Calculated properties

## FeCo8Ni3 (P-31m)
GGA-PBEsol results
transverse speed of sound in a polycrystal: 3.461 km/s
elastic Debye temperature: 525.8 K

## CuAl2Se3I (Cm)
r²SCAN results
lattice constant a: 13.19 Å
lattice constant b: 3.898 Å
lattice constant c: 7.007 Å
β of the conventional cell: 99.28 °